DFT results

1. BaZrBi2 [R-3m]: r²SCAN+rVV10 (remark: metallic, and in good metals electrons carry most of the heat) bulk over shear modulus 1.89, longitudinal sound speed 3.28 km/s, transverse sound speed 1.83 km/s, mean sound speed 2.04 km/s, Debye temperature 187 K, minimum lattice thermal conductivity 0.37 W/(m K)
2. chalcopyrite magnesium silicon phosphide: r²SCAN bulk over shear modulus 2.10, longitudinal sound speed 7.54 km/s, transverse sound speed 4.07 km/s, mean sound speed 4.54 km/s, Debye temperature 491 K, minimum lattice thermal conductivity 1.2 W/(m K)
3. CoIr5 [Cmmm]: r²SCAN (remark: metallic, and in good metals electrons carry most of the heat) bulk over shear modulus 1.65, longitudinal sound speed 5.45 km/s, transverse sound speed 3.16 km/s, mean sound speed 3.50 km/s, Debye temperature 435 K, minimum lattice thermal conductivity 1.1 W/(m K)
4. Sm2O2(CN2) [P-3m1]: r²SCAN bulk over shear modulus 4.93, longitudinal sound speed 5.16 km/s, transverse sound speed 2.06 km/s, mean sound speed 2.33 km/s, Debye temperature 282 K, minimum lattice thermal conductivity 0.85 W/(m K)
5. Y2Au2Zn15 [R-3m]: r²SCAN (remark: metallic, and in good metals electrons carry most of the heat) bulk over shear modulus 2.10, longitudinal sound speed 4.37 km/s, transverse sound speed 2.36 km/s, mean sound speed 2.63 km/s, Debye temperature 312 K, minimum lattice thermal conductivity 0.80 W/(m K)
6. YZr6Sn4 [R-3m]: r²SCAN (remark: metallic, and in good metals electrons carry most of the heat) bulk over shear modulus 3.15, longitudinal sound speed 4.41 km/s, transverse sound speed 2.08 km/s, mean sound speed 2.34 km/s, Debye temperature 244 K, minimum lattice thermal conductivity 0.58 W/(m K)
7. MnAl2WO8 [Cmmm]: r²SCAN+U bulk over shear modulus 1.67, longitudinal sound speed 8.19 km/s, transverse sound speed 4.72 km/s, mean sound speed 5.24 km/s, Debye temperature 734 K, minimum lattice thermal conductivity 2.2 W/(m K)
8. Ta8CN7 [Fm-3m]: r²SCAN (remark: metallic, and in good metals electrons carry most of the heat) bulk over shear modulus 2.55, longitudinal sound speed 5.89 km/s, transverse sound speed 2.99 km/s, mean sound speed 3.35 km/s, Debye temperature 452 K, minimum lattice thermal conductivity 1.4 W/(m K)
9. La4AsN2Te2 [C2/m]: r²SCAN+rVV10 bulk over shear modulus 1.92, longitudinal sound speed 3.83 km/s, transverse sound speed 2.13 km/s, mean sound speed 2.37 km/s, Debye temperature 234 K, minimum lattice thermal conductivity 0.50 W/(m K)
10. NpB2O6 [C2]: r²SCAN+rVV10 bulk over shear modulus 1.66, longitudinal sound speed 4.32 km/s, transverse sound speed 2.50 km/s, mean sound speed 2.77 km/s, Debye temperature 356 K, minimum lattice thermal conductivity 0.96 W/(m K)
11. CaNiCu11 [C2/m]: r²SCAN (remark: metallic, and in good metals electrons carry most of the heat) bulk over shear modulus 2.65, longitudinal sound speed 4.93 km/s, transverse sound speed 2.47 km/s, mean sound speed 2.77 km/s, Debye temperature 352 K, minimum lattice thermal conductivity 1.0 W/(m K)
12. Zr5Ir [C2/m]: r²SCAN (remark: metallic, and in good metals electrons carry most of the heat) bulk over shear modulus 2.33, longitudinal sound speed 4.44 km/s, transverse sound speed 2.32 km/s, mean sound speed 2.59 km/s, Debye temperature 279 K, minimum lattice thermal conductivity 0.66 W/(m K)
13. BaSr(SO4)2 [P-3m1]: r²SCAN bulk over shear modulus 2.50, longitudinal sound speed 4.89 km/s, transverse sound speed 2.50 km/s, mean sound speed 2.80 km/s, Debye temperature 324 K, minimum lattice thermal conductivity 0.83 W/(m K)
14. ZrNb2Te6 [C2/m]: r²SCAN+rVV10 (remark: metallic, and in good metals electrons carry most of the heat) bulk over shear modulus 1.32, longitudinal sound speed 3.06 km/s, transverse sound speed 1.88 km/s, mean sound speed 2.07 km/s, Debye temperature 203 K, minimum lattice thermal conductivity 0.41 W/(m K)
15. Mg2Zr2NiPtZn2 [P-4m2]: r²SCAN (remark: metallic, and in good metals electrons carry most of the heat) bulk over shear modulus 2.44, longitudinal sound speed 4.87 km/s, transverse sound speed 2.51 km/s, mean sound speed 2.81 km/s, Debye temperature 328 K, minimum lattice thermal conductivity 0.84 W/(m K)
16. Zr5Fe4Zn [P4/mmm]: r²SCAN (remark: metallic, and in good metals electrons carry most of the heat) bulk over shear modulus 2.56, longitudinal sound speed 4.97 km/s, transverse sound speed 2.52 km/s, mean sound speed 2.82 km/s, Debye temperature 329 K, minimum lattice thermal conductivity 0.85 W/(m K)